r2SCAN meta-GGA run on Mg5SiSb (P4/mmm) finished: volume per atom = 22.3 Å^3/atom
r2SCAN+rVV10 run on BiSb3I2 (C2/m) finished: volume per atom = 36.6 Å^3/atom
r2SCAN meta-GGA run on Cs2NaAs3O9 (P2_1/c) finished: volume per atom = 18.1 Å^3/atom
r2SCAN meta-GGA run on Ru7Pd5As36 (P-3) finished: volume per atom = 19.5 Å^3/atom
r2SCAN meta-GGA run on MoReAl2Si2 (P4mm) finished: volume per atom = 13.9 Å^3/atom
r2SCAN+rVV10 run on Cs2TlAs7 (P2_12_12_1) finished: volume per atom = 33.8 Å^3/atom
r2SCAN meta-GGA run on Pd3Te2 (Cmcm) finished: volume per atom = 19.8 Å^3/atom
r2SCAN meta-GGA run on Mg3Bi2 (P42/nmc) finished: volume per atom = 31.3 Å^3/atom